DFT results

the gas-phase dissociation CoMe(CO)4⁻ (rearranged) → Co(CO)4⁻ + CH3 was studied in ωB97M-V//ωB97X-D3(BJ) (remark: not checked against measurements; far from the other functionals; the double hybrid and the other functionals disagree), where its energy of dissociation at 0 K equals 0.29 eV.

Within r2SCAN-D4//ωB97X-D3(BJ), the gas-phase dissociative ionization e⁻ + AuCl(CNMe) → AuCl + CNMe⁺ + 2 e⁻ (CNMe: methyl isocyanide) (remark: not checked against measurements) is found to have a 0 K thermochemical limit for the reaction of 14.21 eV.

Within r2SCAN+rVV10, a freestanding (110)-oriented tetragonal HfO₂ (P42/nmc) thin film with a thickness of 8 cation layers (indexed on a 3.6 × 3.6 × 5.2 Å cell, with 2 H2O taken up on each face per 26 Å² cell) (remark: not checked against measurements; only metastable; rough) is found to have a singlet-to-triplet excitation energy of 5.7 eV.

In2O3 (Ia-3) with Hf on 6.25% of the In sites (1.9×10²¹ cm⁻³) (periodic array of neutral dopants, site beside 6 O, at the undoped r2SCAN lattice, site symmetry 2) was studied in r2SCAN (remark: not checked against measurements; another form is close in energy, and other methods may prefer it), where its Δ(EF − E_CBM) on switching on spin-orbit coupling for the pristine host in the rigid-band approximation (RBA) at the same n-type carrier density equals -0.002 eV.

The band of the O-H stretch of weakly hydrogen-bonded OH bonded to Si (one mode per cell) at the reacting site after the step O-H* + SiCl4 → O-SiCl3* + HCl on SiO₂ (amorphous, surface OH: 4.1 nm⁻²) (1.5 nm² cell) was studied in PBEsol (remark: such values missed their lab check in r2SCAN+rVV10; one small patch, and a learned potential made the glass; the product may have lower forms), where its harmonic vibrational wavenumber ν̃ equals 3500 1/cm.

the gas-phase dissociation ZrCpH2 → ZrCpH + H was studied in ωB97M-V//ωB97X-D3(BJ) (remark: not checked against measurements), where its 0 K bond dissociation energy equals 3.03 eV.

Within r2SCAN+rVV10, Ni adatom on free-standing single-layer hexagonal BN with a four-atom vacancy (one N plus its three nearest neighbours) and 6 O-substituted rim atoms (where it lands) (remark: this method missed its lab check) is found to have a distance from the sheet's mid-plane of 1.52 Å.

an isolated neutral Be–Au atom pair (lowest electronic state found, relative to the separate atoms) was studied in scalar-relativistic CCSD(T) (remark: not checked against measurements), where its V(r = 0.45 Å) equals 703.7 eV, its V(r = 0.5 Å) equals 517.2 eV, its V(r = 0.6 Å) equals 296.6 eV, its V(r = 0.7 Å) equals 179.0 eV, its V(r = 0.8 Å) equals 110.3 eV and its V(r = 0.9 Å) equals 67.40 eV.

Within r2SCAN+rVV10, polar o-HfO₂ with 6.25% of the cations replaced by Ca and 3.12% of the O sites left vacant as compensation ((111) film at +2% biaxial strain, one quasi-random Hf30Ca2O62 cell, single domain, axis 1 the long one and 3 along the polarization as counted from fluorite) (remark: not checked against measurements) is found to have a stiffness matrix element C11 of 290 GPa, a stiffness matrix element C22 of 366 GPa, a stiffness matrix element C33 of 374 GPa, a stiffness matrix element C23 of 116 GPa, a stiffness matrix element C13 of 86 GPa and a stiffness matrix element C12 of 113 GPa.

the elementary step MoCl₅* + H* → MoCl₄* + HCl* on hexagonal MoSi₂(10-11) with Si termination was studied in harmonic transition-state theory on optB88-vdW//rev-vdW-DF2 (remark: the same calculation in rev-vdW-DF2 missed its lab check on barriers; the surface itself rearranges; the saddle is only one stage's, and another may be higher; DFT didn't follow the whole path), where its base-10 logarithm of the per-site forward rate constant in s⁻¹ at 200 °C and unit coverages equals -1.9, its base-10 logarithm of the per-site forward rate constant in s⁻¹ at 300 °C and unit coverages equals 1.0, its base-10 logarithm of the per-site forward rate constant in s⁻¹ at 400 °C and unit coverages equals 3.1 and its base-10 logarithm of the per-site reverse rate constant in s⁻¹ at 300 °C and unit coverages equals 6.5.

the gas-phase dissociation In(OMe) → In + OCH3 was studied in B2GP-PLYP-D3(BJ)//ωB97X-D3(BJ) (remark: not checked against measurements), where its 0 K bond dissociation energy equals 3.48 eV.

Interstitial iron in diamond cubic Si (charge 0, spin 1, about Td symmetry) was studied in PBEsol on HSE06 geometries, where its spin population summed over all Fe atoms equals 1.86 electrons and its spin population summed over all Si atoms equals 0.14 electrons.